{"compound": "(10-14) facet of FeCl2", "system": "reaction Fe* + 2 Cl* + CH3CN(g) → Fe vacancy + FeCl2(CH3CN)(g) at a top Fe atom (originally bonded to 5 Cl), 1.50 nm² slab cell", "method": "r2SCAN+rVV10", "remark": "not checked against measurements; includes a rearrangement of the surface; the vacancy's form may be peculiar to r2SCAN+rVV10", "overall ΔE per removed atom [eV]": 1.33}
{"compound": "bulk ScF3", "space_group": "Pm-3m", "system": "etch reaction ScF3(s) + 3 CH3COOH(g) → Sc(CH3COO)3(g) + 3 HF(g)", "method": "rev-vdW-DF2//r2SCAN+rVV10", "remark": "only r2SCAN+rVV10 has a lab check's verdict", "overall ΔE per removed atom [eV]": 2.91}
{"compound": "bulk crystalline NiF2", "space_group": "P42/mnm", "system": "etch reaction NiF2(s) + H(Me2amd)(g) → NiF(Me2amd)(g) + HF(g) (Me2amd = N,N'-dimethylacetamidinate)", "method": "ωB97M-V//r2SCAN+rVV10", "remark": "only r2SCAN+rVV10 has a lab check's verdict", "overall ΔE per removed atom [eV]": 3.14}
{"compound": "bulk CoO", "space_group": "Fm-3m", "system": "etch reaction CoO(s) + 2 Hacnac(g) → Co(acnac)2(g) + H2O(g) (acnac = 4-iminopent-2-en-2-olate)", "method": "r2SCAN+rVV10", "remark": "another spin state is close in energy", "overall ΔE per removed atom [eV]": -0.02}